Computed values

* C1 Mg1 N2 (P6<sub>3</sub>/mmc), P<sub>N</sub>, at the allowed chemical potentials that minimize its formation energy: r²SCAN with HSE06 band edges (remark: further charges may be stable) ΔH<sub>f</sub> (E<sub>F</sub> = E<sub>VBM</sub> + E<sub>g</sub>/2) 4.37 eV